Calculations on Si: silicon with 1 Ge and 1 Sb added, and 3 Si removed, in charge state −1, structure 855f07 with PBEsol yield an energy from the start of -1.20 eV.